Simulation summary

| compound | symmetry | case | method | remark | result |
|---|---|---|---|---|---|
| α-cristobalite SiO2(101) with 4.9 single silanols per nm² | - | reaction O-SiH2I* + H2O2 → O-SiHI(OH)* + H2O (oxidant's insertion; following O-H* + SiH2I2 → O-SiH2I* + HI; the grafted Si is bonded to one O of the surface), 1.63 nm² cell | r2SCAN+rVV10 | not checked against measurements | binding energy of the reactant to the surface (negative if bound) -0.72 eV |
| La$_2$O$_3$ in non-crystalline form | - | reaction La-O + NH3 → La-NH2 + H-O of one molecule with one La-O bond, one typical site with d(La–O) = 2.46 Å, CN(attacked La) = 7 O, CN(leaving O) = 4 La, ∠La–O–La = 104°, 106° and 135° to this bond | r2SCAN+rVV10 | this method missed its lab check on reaction energies; a learned potential made the glass; other bonds change too; the search is unsure in glasses with a metal; the attacked bond doesn't fully break; includes a lasting rearrangement of the glass | Gibbs free energy of reaction at 25 °C with each gas at 1 bar 0.73 eV; Gibbs free energy of reaction at 400 °C with each gas at 1 bar 1.33 eV; Gibbs free energy of reaction at 900 °C with each gas at 1 bar 2.06 eV |
| a-In-Ga-Zn-O (In:Ga:Zn = 1:3:2) containing an O_i defect | - | where the defect of charge 0 is a peroxide species, first O coordinated to Ga at 1.88 Å and Zn at 2.05 Å, second to Zn at 2.13 Å and In at 2.21 Å | r²SCAN | a learned potential made the glass; not checked against measurements, and a related check on crystals missed; a single hole may be bound too weakly; one site in one model; includes a lasting rearrangement of the glass | E$_{CBM}$ - E(−1/0) 0.58 eV; E$_{CBM}$ - E(−2/−1) 1.24 eV; E(−1/0) - E$_{VBM}$ 1.05 eV; E(−2/−1) - E$_{VBM}$ 0.39 eV |
| gaseous Mo(SiBrF2)Br3 | - | - | PBE0-D3(BJ)//ωB97X-D3(BJ) | the singlet is spin-contaminated, so the true gap may be twice this | singlet–triplet energy difference (singlet minus triplet) 33.8 kJ mol⁻¹ |
| a single Mo adatom on Al(111) with Bi in a quarter of its top layer | - | - | r2SCAN+rVV10 | this method missed its lab check on metal adatoms; a lower site may have been missed; probably depends on the cell's size; the added element's arrangement is assumed; one such structure, met by chance | adsorption energy from the isolated gas-phase atom, surface-incorporated or rearranged configuration -6.669 eV |
| Al2 Pt1 | Fm$\bar{3}$m | fluorite phase, (111)[1$\bar{1}$0] shear deformation with the remaining strain components free to relax | r²SCAN | - | shear stress based on instantaneous area at a shear strain γ of 1.4% 0.56 GPa; shear stress based on instantaneous area at a shear strain γ of 3.5% 1.37 GPa; shear stress based on instantaneous area at a shear strain γ of 7% 2.53 GPa; shear stress based on instantaneous area at a shear strain γ of 8.8% 2.86 GPa |
| CH$_3$CH$_2$OH(ads) → CH$_2$CH$_2$OH(ads) + H(ads) on MeCp-covered Ir(111) (1.9 MeCp/nm²) | - | periodic surface cell of 1.61 square nanometres | harmonic transition-state theory on optB88-vdW//rev-vdW-DF2 | the same calculation in rev-vdW-DF2 missed its lab check on clean surfaces' barriers; any barrier to entering the layer is left out | log10 of the probability of reaction per impinging gas molecule at 300 °C, provided the layer does not block it -6.1 |
| cleavage of the Ge–Si bond by aqueous F⁻ in the Ge(SiH$_3$)(OH)F-SiH$_3$ cluster model of SiGe | - | explicit solvation by 3 further H2O, 1 mol dm⁻³ etchant, by an associative mechanism | r2SCAN-D4/SMD//B3LYP-D4 | this method missed its lab check; no saddle was found, so a constrained structure stands in for it | activation free energy from the separated reactants to the first transition state (Ge–F bond formation) at 25 °C 33.2 kJ mol⁻¹ |
| gas-phase proton-transfer reaction HfH$_2$I$_2$ + H$_2$ → HfH$_3$I + HI | - | - | ωB97M-V//ωB97X-D3(BJ) | this method missed its lab check on transition metals' reaction enthalpies | molar reaction enthalpy Δ$_r$H at T = 298 K 183.7 kJ mol⁻¹; Gibbs free energy change for the reaction at 100 °C and 1 bar 174.5 kJ mol⁻¹; Gibbs free energy change for the reaction at 200 °C and 1 bar 171.9 kJ mol⁻¹; Gibbs free energy change for the reaction at 300 °C and 1 bar 169.4 kJ mol⁻¹; Gibbs free energy change for the reaction at 400 °C and 1 bar 167.0 kJ mol⁻¹ |
| H–Ge(111) (one H on each surface Ge) | - | ordered monolayer of the alkene C12H7F17 (Ge-H* + R-CH=CH2 → Ge-CH2CH2R*, R = 1H,1H,2H,2H-perfluorodecyl), molecular coverage 3.61 nm⁻², 2 per periodic cell | BEEF-vdW on rev-vdW-DF2 geometries | not checked against measurements | reaction energy per molecule relative to the uncoated surface and gas-phase molecules (negative = favorable) -1.88 eV |
| Si–N bond cleavage in the silicon nitride cluster model Si(NH$_2$)(OH)$_2$-N(SiH$_3$)$_2$ by F⁻ with NH$_4$⁺ in aqueous solution | - | 1 M pre-complexed etchant, +3 explicit H2O, associative route | r2SCAN-D4/SMD//B3LYP-D4 | this method missed its lab check | Int3 adduct free energy vs. free reactants (25 °C) 15.9 kJ mol⁻¹; ΔG‡ of TS4 (Si–N bond scission) measured from the separated reactants at 25 °C 29.3 kJ mol⁻¹; free energy of the product complex with respect to the isolated reactants at 25 °C -43.8 kJ mol⁻¹ |
| the reaction H2O* → OH* + H* on Ru(10-15) precovered with 0.6 cymene per nm² | - | 1.69 nm² cell, cymene: p-cymene | r2SCAN+rVV10//rev-vdW-DF2 | the same calculation in rev-vdW-DF2 missed its lab check on clean surfaces' barriers; the search may have missed a lower arrangement of the layer; any barrier to entering the layer is left out | E$_a$,app (from the gas-phase reactant) -0.23 eV |
| hydroxylated ($\bar{1}$11)-oriented monoclinic HfO$_2$ surface with 2.3 × 10¹⁴ terminal and 2.3 × 10¹⁴ bridging OH per cm² | - | band of the antisymmetric Si-Cl stretch of Cl bonded to Si (2 modes per cell) at the reacting site after the step O-H* + Si2Cl6 → O-Si(SiCl3)Cl2* + HCl (SiCl3 = trichlorosilyl), slab model with a cell area of 1.3 nm² | r2SCAN+rVV10 | not checked against measurements; the product may have lower forms | IR intensity per cell with the field normal to the surface 52 km/mol |
| thermal ALD of ZrAl3 on Al-terminated D023-ZrAl3(110) from Zr(CH3O)(MeCp)2(CH3), then AlH3(N(CH3)3) | - | doses: 10 Pa for 2 s then 100 Pa for 10 s, with 5 s purges | a mean-field microkinetic model on optB88-vdW//rev-vdW-DF2 (worse than guessing on published processes) | this model missed its lab check; the model has no sink for the precursor's carbon, so any that stays limits growth; the cycles deposit an excess of the co-reactant's metal, with solid Al2O3 favoured; the co-reactant alone keeps depositing its own metal | net Al GPC at 100 °C 320 atoms/nm²; net Zr GPC at 100 °C 0.00 atoms/nm²; net Al GPC at 200 °C 75000 atoms/nm²; net Zr GPC at 200 °C 0.00 atoms/nm²; net Al GPC at 300 °C 1.3e+06 atoms/nm²; net Zr GPC at 300 °C 0.00 atoms/nm² |
| amorphous Ga-Zn mixed oxide with a molar Ga-to-Zn ratio of 1:1 | - | Ga atom (bonded to 4 O; 3.01 Å from the defect) at interstitial H (charge -1; as a hydroxyl; nearest metals Zn at 2.4 Å, Ga at 2.5 Å, Ga at 2.6 Å, Zn at 2.7 Å and Ga at 3.0 Å) | HSE06 on r2SCAN geometries | such values missed their lab check; a learned potential made the glass; metals trap two of the electrons; includes a lasting rearrangement of the glass | nuclear quadrupole coupling constant C_Q of ⁷¹Ga -21.7 MHz |
| subsurface P interstitial in Si-terminated C49-TiSi$_2$(021) | - | axes a < c < b, 1.2 P atoms/nm², most stable site 2.37 to 4.73 Å deep | rev-vdW-DF2 | this method missed its lab check on pure metals; the real surface would probably be partly covered by its own adatoms; metastable, as a structure with a displaced host atom lies over 1 eV lower | phosphorus absorption energy (gas reference: PH$_3$ minus 3/2 H$_2$, negative for exothermic uptake) 4.22 eV; E$_{rel}$ with respect to P_ads 5.48 eV |